Simulation summary

According to PBEsol, trigonal In2AlN2As [P3m1, No. 156] has a formation enthalpy of -0.15 eV atom⁻¹.
At the r2SCAN level, half-Heusler TiNiGe shows a bulk modulus of 160 GPa.
At the r2SCAN level, GaAlNP [Pmc21] shows an atomic volume of 15.1 Å3/atom.
According to PBEsol, orthorhombic CsKCaBrI3 [Imm2, No. 44] has a formation enthalpy of -1.80 eV atom⁻¹.
At the r2SCAN level, orthorhombic TiGeO4 [Cmmm, No. 65] shows an atomic volume of 9.9 Å3/atom.
According to PET-OMat-S (machine-learned potential), tetragonal Cr5FeIr2N2 [I4/mmm, No. 139] has a shear modulus (VRH average) of 128.0 GPa, a Hill Young's modulus EH of 315.6 GPa, a highest Gamma-point phonon wavenumber of the calculated cell of 682.6 cm⁻¹, a Voigt-Reuss-Hill Poisson ratio ν_VRH of 0.233, a polycrystalline P-wave velocity of 5.794 km/s and a transverse sound velocity vt of the polycrystalline aggregate of 3.419 km/s.
According to r2SCAN, tetragonal CdIn2S4 (cadmium indium sulfide) [I-42m, No. 121] (remark: without LO-TO splitting) has a maximum zone-center phonon frequency (no LO-TO splitting) of 326 cm⁻¹. Experimentally, CdIn2S4 (spinel, Fd-3m) has a highest zone-centre phonon of 366 cm⁻¹ (single crystal, Raman, A1g mode).
According to PBEsol, rhombohedral In3S [R-3m, No. 166] (constrained to the In3Se lattice) has a resistivity ρ at 300 K of 37.3 uOhm cm.
According to HSE06, rhombohedral ScAgSeTe [R-3m, No. 166] has a theoretical bandgap energy of 1.74 eV.
At the PET-OMat-S (machine-learned potential) level, tetragonal MoNi2Al [P4/mmm, No. 123] (+1.5% shear, axes [110] and [001]) (remark: without LO-TO splitting) shows a maximum zone-center phonon frequency (no LO-TO splitting) of 325 cm⁻¹.
At the MACE-MPA-0+D3(BJ) (machine-learned potential) level, Zn3In3As2PTe3 [Cm] shows a formation enthalpy of -0.29 eV atom⁻¹.
At the MACE-MPA-0 (machine-learned potential) level, MgZrCo4 [F-43m] shows a lowest optical phonon frequency at Γ (imaginary shown as negative) of 117.1 cm⁻¹.
According to SG4, tetragonal CsInSe2 [I-4m2, No. 119] has a bulk modulus of 28 GPa.
At the PBEsol level, Li4NCl [R-3m] (+0.5% biaxial strain in the (0001) plane) shows a relative change in the (0001) interplanar spacing of -0.209 %.
According to PBEsol, Sc2NS [R-3m] has a lowest optical phonon frequency at Γ (imaginary shown as negative) of 223.7 cm⁻¹, an ab-plane electron-phonon resistivity at 300 K of 16.83 uOhm cm, a phonon resistivity ρph parallel to c at T = 300 K of 33.39 uOhm cm, an electron-phonon coupling constant λ of 0.361 and an electron mean free path (EMFP) at 300 K of 7.332 nm.
According to LDA, trigonal BaSr2ZrAl2O9 [P-3m1, No. 164] ((0001) biaxial strain, ε = -0.5%) has a N(E) within ~0.4 eV of EF of 0.631 states/eV per atom.
At the r2SCAN level, rhombohedral TlPF6 (thallium hexafluorophosphate) [R-3m, No. 166] ((0001) biaxial strain, ε = -0.8%) (remark: without LO-TO splitting) shows a maximum zone-center phonon frequency (no LO-TO splitting) of 798 cm⁻¹.
According to WC, monoclinic Mg2Cd2STe3 [Cm, No. 8] has a bulk modulus of 45 GPa.
At the Stillinger-Weber (force field) level, ZnHg3S4 [Amm2] (on the lattice of ZnHg3Se4) shows a lowest optical phonon frequency at Γ (imaginary shown as negative) of 40.53 cm⁻¹.
According to r2SCAN, trigonal Mg2Cd2SSe3 [P3m1, No. 156] ((11-20) biaxial strain, ε = +2%) has a relative change in the (11-20) interplanar spacing of -1.987 %.
According to PBEsol, hexagonal InVSe2 [P-6m2, No. 187] (+2.25% shear, axes [0001] and [1-100]) has a N(E) within ~0.2 eV of EF of 0.510 states/eV per atom, an average vF of 3.568 10⁵ m/s, an elastic strain energy of 0.398 meV/atom and a shear stress of 0.264 GPa.
According to HSE06, LiAgCdSiSe3Te [P1] has an atomic volume of 26.3 Å3/atom.
At the OFR2 level, Ti4RhCu [P4/mmm] shows a N(E) within ~0.2 eV of EF of 0.573 states/eV per atom.
According to r²SCAN+rVV10, Al5N2P2As [R3m] (-3% uniaxial strain along [1-100]) has an atomic volume of 16.2 Å3/atom.